Simulation summary

| Crystal | Symmetry | Case | Functional | Result |
|---|---|---|---|---|
| PbI2 on ZrNI | - | - | r²SCAN+rVV10 | interface dipole barrier 0.006 eV |
| triclinic Rb2CaPd3F12 | P-1 | - | DFT (r2SCAN) | effective electron mass at 3° to the c direction 1.9 m0; electron effective mass at 14° from the normal to the bc plane 8.3 m0 |
| beta-Ga2O3 | C2/m | V_O–V_O pair | hybrid DFT (HSE06) | magnetic moment (q = +2) 0 Bohr magnetons; magnetic moment (q = 0) 0 Bohr magnetons |
| orthorhombic Y2IrB6 | Pbam | 193Ir Mössbauer resonance | DFT (r2SCAN) | Ir quadrupole splitting -1.26 mm/s; electric field gradient (EFG) V_zz at iridium nuclei -8.15 ×10²¹ V/m²; iridium electric field gradient (EFG) asymmetry parameter 0.15 |